1. AgAlS2 (space group R-3m): r²SCAN ε(0) 9.4